DFT results

PBEsol gives triclinic PbB2ZrS3O3 (P1) a volume of 16.8 Å³ per atom. r2SCAN+SOC gives Heusler HfCu2Al (Fm-3m) a formation energy of -0.36 eV per atom. HSE06 gives tetragonal LaYPt2B2N2 (P4mm) (remark: doubtful: it includes the strain energy of another functional's geometry) a formation energy of -1.22 eV per atom. LDA gives rhombohedral LaInS2 (R-3m) a mean electron effective mass of 1.03 electron masses. HSE06 predicts that rhombohedral ordered PbSe0.8Te0.2 (R3m) has a calculated band gap of 1.21 eV. HISS+SOC predicts that tetragonal VMoN (P4/nmm) has a density of states within about 0.2 eV of the Fermi level of 0.324 states/eV per atom. r2SCAN predicts that orthorhombic Ti3WPd2 (Cmmm) (at 3 GPa) has a density of states within about 0.2 eV of the Fermi level of 0.893 states/eV per atom. PBEsol predicts that Cs2AgBiBr6 (Fm-3m) (+0.5% biaxial strain in the (001) plane) has an energy relative to the unstrained cell of 0.233 meV/atom and a mean in-plane stress, positive in tension of 0.239 GPa. HSE06 predicts that tetragonal ordered AlP0.75As0.25 (I-42m) (ε_[001] = -1.2%, uniaxial) has a calculated band gap of 2.08 eV. PBEsol predicts that hexagonal RuCo5 (P-62m) has a density of 10.19 g/cm³, a mean distance to the nearest neighbour of 2.460 Å, a lattice constant a of 4.311 Å, a lattice constant c of 4.005 Å and a mean distance from the Ru site to its 12 nearest neighbours of 2.487 Å. SevenNet-l3i5 (machine-learned potential) gives MgHe2TiF6 (Fm-3m) a shear modulus (Hill average) of 38.85 GPa, a Young's modulus (Hill average) of 102.7 GPa, an elastic constant C11 of 211.4 GPa, an elastic constant C12 of 38.38 GPa, an elastic constant C44 of 21.20 GPa and a Poisson's ratio (Hill average) of 0.322. r2SCAN gives tetragonal GeS2 (I-42d) ((110) biaxial strain, ε = -1.2%) a calculated smallest direct gap of 3.164 eV. HSE06 gives CsRbO (F-43m) a calculated smallest direct gap of 3.425 eV, a hole mass (harmonic mean over directions) of 2.645 m_e, an elastic constant C11 of 65.17 GPa, an elastic constant C12 of 9.28 GPa and an elastic constant C44 of -0.50 GPa. r2SCAN predicts that rhombohedral ordered Hg0.25Zn0.75Se0.25Te0.75 (R3m) (at 2 GPa) has a change in volume of -3.678 %. HSE06 predicts that tetragonal Rb2TeBr4 (I4/mmm) has a density of 3.548 g/cm³, a mean distance to the nearest neighbour of 3.004 Å, a lattice constant a of 7.944 Å, a lattice constant c of 9.168 Å and a mean distance from the Te site to its 4 nearest neighbours of 2.755 Å. PBEsol predicts that rhombohedral CsCl3 (R-3m) has a formation energy of -1.10 eV per atom.